Calculated properties

r2SCAN gives cobalt at the hafnium position (CoHf) in monoclinic hafnium oxide (total spin moment of 2 μB in the +1 charge state and 3 μB in the 0 charge state, with a metastable structure in the 0 charge state) (remark: the same atoms are lower as another defect; the spin is unsure) a ΔQ (+1/0) of 2.80 amu^½ Å and a maximum ionic displacement between the +1 and 0 charge states of 0.32 angstrom.

DD-r2SCAN predicts that cobalt at the silicon position (CoSi) in 4H-silicon carbide (P6_3mc, No. 186) (at a hexagonal (h) Si lattice site, total spin moment 0 μB in the +1 charge state and 1 μB in the 0 charge state) has a ΔQ (+1/0) of 0.88 amu^½ Å and a maximum ionic displacement between the +1 and 0 charge states of 0.11 angstrom.

HISS gives a platinum interstitial defect (Pt_i) in β-silicon nitride (total magnetic moment 1 μB for q = -1 and 0 μB for q = -2) (remark: one charge is never the lowest (negative U)) a ΔQ (-1/-2) of 1.50 amu^½ Å and a maximum ionic displacement between the -1 and -2 charge states of 0.11 angstrom.

HISS predicts that rhodium at the gallium position (RhGa) in wurtzite gallium nitride (P6_3mc, No. 186) (total magnetic moment 2 μB for q = 0 and 3 μB for q = -1) has a ΔQ (0/-1) of 1.45 amu^½ Å and a maximum ionic displacement between the 0 and -1 charge states of 0.21 angstrom.

DD-r2SCAN predicts that a silicon vacancy complexed with substitutional nitrogen (VSi–NSi) in c-silicon (total magnetic moment 0 μB for q = +1 and 1 μB for q = 0) has a ΔQ (+1/0) of 3.53 amu^½ Å and a maximum ionic displacement between the +1 and 0 charge states of 0.34 angstrom.